Calculated properties

The reaction SiH4(g) → SiH3* + H* (dissociative adsorption) at neighbouring atoms of two dimers in one row (bare Si and bare Si) on 2×1 reconstruction of the clean Si(001) surface (lateral cell area of 2.36 nm²) was studied in rev-vdW-DF2//r²SCAN+rVV10 (remark: not checked against measurements), where its adsorption energy before reaction (negative if bound) equals -0.39 eV.